{"compound": "Mg2ScWO6", "space_group": "R3", "system": "R3 order with 25% unlike pairs", "method": "r2SCAN meta-GGA", "unit cell dimension a [Å]": 5.192, "unit-cell parameter c [Å]": 14.02, "calculated density [g cm⁻³]": 5.681, "mean NN distance [Å]": 1.997}
{"compound": "ZrHfSi₂C₄", "space_group": "P3m1, No. 156", "system": "(0001) in-plane biaxial strain of +4.5%", "method": "r2SCAN meta-GGA", "unit cell dimension a [Å]": 3.477, "unit-cell parameter c [Å]": 10.73, "calculated density [g cm⁻³]": 5.530, "mean NN distance [Å]": 1.996, "shortest Zr–X distance (X in the first shell) [Å]": 2.139, "maximum first-shell bond length around zirconium [Å]": 2.217}
{"compound": "AlGaIn₅N₇", "space_group": "R3m, No. 160", "method": "r2SCAN meta-GGA", "unit cell dimension a [Å]": 3.191, "unit-cell parameter c [Å]": 55.10, "calculated density [g cm⁻³]": 7.883, "mean NN distance [Å]": 2.239}
{"compound": "CoTa₇", "space_group": "Pm3̄, No. 200", "method": "r2SCAN meta-GGA", "unit cell dimension a [Å]": 5.176, "calculated density [g cm⁻³]": 15.88, "mean NN distance [Å]": 2.638}
{"compound": "PdPtGe₂", "space_group": "Pmn2₁, No. 31", "system": "(001) in-plane biaxial strain of +0.75%", "method": "r2SCAN meta-GGA", "unit cell dimension a [Å]": 3.682, "unit cell dimension b [Å]": 5.805, "unit-cell parameter c [Å]": 6.141, "calculated density [g cm⁻³]": 11.30, "mean NN distance [Å]": 2.490, "shortest Pt–X distance (X in the first shell) [Å]": 2.498}
{"compound": "Zn₃Ni₄Fe", "space_group": "P4/mmm, No. 123", "method": "DFT (PBEsol)", "unit cell dimension a [Å]": 2.603, "unit-cell parameter c [Å]": 13.39, "calculated density [g cm⁻³]": 8.915, "mean NN distance [Å]": 2.478}
{"compound": "SnCdK₂I₆", "space_group": "R3, No. 146", "system": "(0001) in-plane biaxial strain of +1%", "method": "HSE06 hybrid DFT", "unit cell dimension a [Å]": 8.489, "unit-cell parameter c [Å]": 20.93, "calculated density [g cm⁻³]": 4.084, "mean NN distance [Å]": 3.140, "shortest Cd–X distance (X in the first shell) [Å]": 2.955, "maximum first-shell bond length around cadmium [Å]": 3.121}
{"compound": "WLi₂F₆", "space_group": "P312, No. 149", "method": "r2SCAN meta-GGA", "unit cell dimension a [Å]": 5.235, "unit-cell parameter c [Å]": 4.101, "calculated density [g cm⁻³]": 5.319, "mean NN distance [Å]": 1.991}